Computed values

Crystal	Space group	Case	Theory	Result
CaTl2O2	R-3m, rhombohedral	-	rev-vdW-DF2	lowest optical-branch frequency at the BZ center (negative for an imaginary mode) 35.33 cm^-1; average lattice thermal conductivity at 300 K 3.463 W/mK; κL perpendicular to c at 300 K 4.717 W/mK; κph ∥ c at 300 K 0.957 W/mK; isotropic average of the lattice thermal conductivity tensor at 300 K in the absence of isotopic disorder 3.485 W/mK
Mo3Rh	Fm-3m, cubic	-	HISS	lowest optical-branch frequency at the BZ center (negative for an imaginary mode) -212.8 cm^-1
WPtAg	P4/nmm, tetragonal	(001) biaxial strain, ε = -2.4%	r²SCAN	lowest optical-branch frequency at the BZ center (negative for an imaginary mode) 43.73 cm^-1
PdCu2Sn4	R-3m, rhombohedral	-	r²SCAN	lowest optical-branch frequency at the BZ center (negative for an imaginary mode) 58.33 cm^-1
Li2TlGaTe4	I-4, tetragonal	uniaxial [001] strain of +1%	PBEsol	lowest optical-branch frequency at the BZ center (negative for an imaginary mode) 34.78 cm^-1
ordered GeS0.5Se1.5	Pm, monoclinic	-	r²SCAN+D3(BJ)	lowest optical-branch frequency at the BZ center (negative for an imaginary mode) 89.18 cm^-1
ZrTiSe2Te2	P3m1, trigonal	uniaxial [11-20] strain of -1%	r²SCAN+D3(BJ)	lowest optical-branch frequency at the BZ center (negative for an imaginary mode) 24.26 cm^-1
ZnTl2Se4	P-42m	-	r²SCAN	lowest optical-branch frequency at the BZ center (negative for an imaginary mode) 35.90 cm^-1; average lattice thermal conductivity at 300 K 2.958 W/mK; κL perpendicular to c at 300 K 3.041 W/mK; κph ∥ c at 300 K 2.793 W/mK; isotropic average of the lattice thermal conductivity tensor at 300 K in the absence of isotopic disorder 2.989 W/mK
Pd5Ag3	Cmmm, orthorhombic	uniaxial [010] strain of +1.6%	HSE06	lowest optical-branch frequency at the BZ center (negative for an imaginary mode) 81.45 cm^-1
InSiS3	P-31m, trigonal	(0001) biaxial strain, ε = -1%	LDA	lowest optical-branch frequency at the BZ center (negative for an imaginary mode) 52.19 cm^-1
MgPd5	Cmmm, orthorhombic	pressure: 4.5 GPa	EAM (force field)	lowest optical-branch frequency at the BZ center (negative for an imaginary mode) 116.8 cm^-1
Ca3BAsO3	P63/mmc, hexagonal	-	PBEsol	lowest optical-branch frequency at the BZ center (negative for an imaginary mode) 79.55 cm^-1; mean high-frequency relative permittivity 5.303; n∞ (orientational average) 2.303; Δn (ne − no) -0.141